DFT results

Within r²SCAN, hafnium on the gallium site with added hydrogen near the interface of a-HfO₂ on a-InGaZnO₄ (2.9 Å deep in a-InGaZnO₄, measured from interface 1) (remark: one site in one model; not checked against measurements) is found to have a binding energy (positive if bound) relative to interstitial H 5.8 Å into the amorphous InGaZnO4 (Fermi level at the VBM of amorphous InGaZnO4) of -0.51 eV, a binding energy (positive if bound) relative to interstitial H 5.8 Å into the amorphous InGaZnO4 (Fermi level at mid-gap of amorphous InGaZnO4) of -0.51 eV and a binding energy (positive if bound) relative to interstitial H 5.8 Å into the amorphous InGaZnO4 (Fermi level at the CBM of amorphous InGaZnO4) of -0.51 eV.